Calculated properties

When As_Ge in Ge1 Si9 in I4̄ (1 in every 4 substituted) is calculated with PET-MAD-S 1.6 (machine-learned potential), the substitution energy is 0.07 eV.